Compound	Space group	Method	Result
Pt₃CaP	#99	PBEsol	clean-limit coherence length 212 nm; λ⟨ω²⟩ 214 meV²; Fermi-surface variation of the superconducting energy gap Δ 46 %; London penetration depth λL in the clean limit 51 nm; logarithmically averaged phonon energy ħω_log 13.0 meV
ReMoHf	#74	PBEsol	clean-limit coherence length 85 nm; λ⟨ω²⟩ 230 meV²; Fermi-surface variation of the superconducting energy gap Δ 46 %; London penetration depth λL in the clean limit 55 nm; logarithmically averaged phonon energy ħω_log 15.6 meV; clean-limit depairing current density 39 MA/cm²
In₂PdLa	#63	PBEsol	clean-limit coherence length 74 nm; λ⟨ω²⟩ 84 meV²; Fermi-surface variation of the superconducting energy gap Δ 29 %; London penetration depth λL in the clean limit 78 nm; logarithmically averaged phonon energy ħω_log 8.6 meV; clean-limit depairing current density 22 MA/cm²
CuZr₂Sb₃	#115	PBEsol	clean-limit coherence length 708 nm; λ⟨ω²⟩ 100 meV²; London penetration depth λL in the clean limit 68 nm; logarithmically averaged phonon energy ħω_log 12.6 meV
InZr₃	#221	PBEsol	clean-limit coherence length 1919 nm; λ⟨ω²⟩ 103 meV²; London penetration depth λL in the clean limit 61 nm; logarithmically averaged phonon energy ħω_log 14.8 meV
Rh₆SrAs₄	#187	PBEsol	clean-limit coherence length 1133 nm; λ⟨ω²⟩ 139 meV²; London penetration depth λL in the clean limit 76 nm; logarithmically averaged phonon energy ħω_log 16.4 meV
C14 Ru₂Sc	-	PBEsol	clean-limit coherence length 33 nm; λ⟨ω²⟩ 265 meV²; Fermi-surface variation of the superconducting energy gap Δ 59 %; London penetration depth λL in the clean limit 64 nm; logarithmically averaged phonon energy ħω_log 16.3 meV
Y₄AsS₃	#139	PBEsol	clean-limit coherence length 1046 nm; λ⟨ω²⟩ 184 meV²; London penetration depth λL in the clean limit 42 nm; logarithmically averaged phonon energy ħω_log 16.6 meV
PbGa₅Ba₅	#187	PBEsol	clean-limit coherence length 688 nm; λ⟨ω²⟩ 48 meV²; London penetration depth λL in the clean limit 97 nm; logarithmically averaged phonon energy ħω_log 7.5 meV
ReWZr	#74	PBEsol	clean-limit coherence length 516 nm; λ⟨ω²⟩ 143 meV²; London penetration depth λL in the clean limit 55 nm; logarithmically averaged phonon energy ħω_log 15.6 meV